Computed values

silver metasilicate in Cmc2₁
functional: r²SCAN
magnetization M: 0.0 Bohr magnetons per atom

MoB₂S₄ in P3̄m1
functional: r2SCAN+rVV10
magnetization M: 0.0 Bohr magnetons per atom

calcium lanthanum bismuth telluride (Ca₃LaBiTe₃) in P4/mmm
functional: r²SCAN
magnetization M: 0.0 Bohr magnetons per atom

intermetallic Ba₂Pt₂Ag in Immm
functional: r²SCAN
magnetization M: 0.0 Bohr magnetons per atom